Compound	System	Method	Remark	Infrared intensity I⊥ (per cell, field perpendicular to the surface plane) [km/mol]
(101)-oriented alpha-cristobalite SiO2 with 4.9 Q3 Si-OH surface sites per nm²	band of the O-H stretch of weakly hydrogen-bonded OH bonded to Si (one mode per cell) at the reacting site before the step Zn-O-H* + Hf(NMe2)4 → Zn-O-Hf(NMe2)3* + HNMe2 (earlier: ZnMe2 binds at O-H and loses Me as CH4, then H2O replaces the grafted group's Me with OH, releasing CH4), computational cell 1.6 nm² in area	r2SCAN+rVV10	not checked against measurements	18